We ran DD-r2SCANH with spin-orbit coupling on Ga3Mo4Se10S (space group P321) and found that its bandgap difference (lowest direct − fundamental, DD-r2SCANH) is 0.15 eV.
We ran DD-r2SCANH with spin-orbit coupling on W(TeO3)3 (space group P6_3) and found that its bandgap difference (lowest direct − fundamental, DD-r2SCANH) is 0.02 eV.
When PbSb2O6-type CaSb2O6 (space group P-31m) is calculated with DD-r2SCANH with spin-orbit coupling, the bandgap difference (lowest direct − fundamental, DD-r2SCANH) is 0.31 eV.
We ran DD-r2SCANH on vaterite CaCO3 (Cc model) and found that its bandgap difference (lowest direct − fundamental, DD-r2SCANH) is 0.05 eV.
When SnGeBr8 (space group F-43m) is calculated with DD-r2SCANH with spin-orbit coupling, the bandgap difference (lowest direct − fundamental, DD-r2SCANH) is 0.00 eV.
We ran DD-r2SCANH with spin-orbit coupling on Y2W3O12 (space group Pba2) and found that its bandgap difference (lowest direct − fundamental, DD-r2SCANH) is 0.02 eV.
When Be2B2O5 (space group Cc) is calculated with DD-r2SCANH, the bandgap difference (lowest direct − fundamental, DD-r2SCANH) is 0.00 eV.
When CaMg3O4 (space group Pm-3m) is calculated with DD-r2SCANH, the bandgap difference (lowest direct − fundamental, DD-r2SCANH) is 0.00 eV.
We ran DD-r2SCANH with spin-orbit coupling on CuAu-ordered GaAlN2 (space group P-4m2) and found that its bandgap difference (lowest direct − fundamental, DD-r2SCANH) is 0.00 eV.
We ran DD-r2SCANH with spin-orbit coupling on SnGeO4 (space group P21/c) and found that its bandgap difference (lowest direct − fundamental, DD-r2SCANH) is 0.00 eV.
When NaB3Se5 (space group Pna2_1) is calculated with DD-r2SCANH with spin-orbit coupling, the bandgap difference (lowest direct − fundamental, DD-r2SCANH) is 0.07 eV.
We ran DD-r2SCANH with spin-orbit coupling on CaTi2SnO6 (space group R3) and found that its bandgap difference (lowest direct − fundamental, DD-r2SCANH) is 0.14 eV.
We ran DD-r2SCANH on griceite (LiF) and found that its bandgap difference (lowest direct − fundamental, DD-r2SCANH) is 0.00 eV.
We ran DD-r2SCANH with spin-orbit coupling on K2SrV4O12 (space group P4/nbm) and found that its bandgap difference (lowest direct − fundamental, DD-r2SCANH) is 0.00 eV.
We ran DD-r2SCANH on NdInO3 (space group P6_3cm) (remark: 4f levels left out) and found that its bandgap difference (lowest direct − fundamental, DD-r2SCANH) is 0.24 eV.
We ran DD-r2SCANH on Be6Al4Si8C11N4 (space group Cm) and found that its bandgap difference (lowest direct − fundamental, DD-r2SCANH) is 0.08 eV.
When ordered Cs1.5K0.5HfO3 (space group P2_1/m) is calculated with DD-r2SCANH with spin-orbit coupling, the bandgap difference (lowest direct − fundamental, DD-r2SCANH) is 0.03 eV.
We ran DD-r2SCANH with spin-orbit coupling on Cs2MgCl4 (space group Fd-3m) and found that its bandgap difference (lowest direct − fundamental, DD-r2SCANH) is 0.10 eV.
We ran DD-r2SCANH on Li2O (space group Pn-3m) and found that its bandgap difference (lowest direct − fundamental, DD-r2SCANH) is 0.53 eV.
We ran DD-r2SCANH with spin-orbit coupling on ZnO (space group F-43m) and found that its bandgap difference (lowest direct − fundamental, DD-r2SCANH) is 0.00 eV.
When Mg3GeSb4(BF4)4F18 (space group R3) is calculated with DD-r2SCANH with spin-orbit coupling, the bandgap difference (lowest direct − fundamental, DD-r2SCANH) is 0.04 eV.
When Rh2Zr2O7 (space group Fd-3m) is calculated with DD-r2SCANH with spin-orbit coupling, the bandgap difference (lowest direct − fundamental, DD-r2SCANH) is 0.26 eV.
We ran DD-r2SCANH with spin-orbit coupling on Bi(IO3)(SO4) (space group P2_1/c) and found that its bandgap difference (lowest direct − fundamental, DD-r2SCANH) is 0.00 eV.
When ScSbO4 (space group P2_12_12) is calculated with DD-r2SCANH with spin-orbit coupling, the bandgap difference (lowest direct − fundamental, DD-r2SCANH) is 0.00 eV.